## α-cristobalite SiO2(101) with 4.9 single silanols per nm², band of the skeletal bend at CH bonded to two C and Ir (mixed with the rock of CH2 bonded to two C; the highest in wavenumber of 4 such; one mode per cell) at the reacting site after the step O-H* + Ir(MeCp)(chd) → O-Ir(chd)* + MeCpH (chd = 1,3-cyclohexadiene), 1.6 nm² cell
rev-vdW-DF2 results
remark: such values missed their lab check in r2SCAN+rVV10; the product may have lower forms
band position (harmonic approximation): 997 cm^-1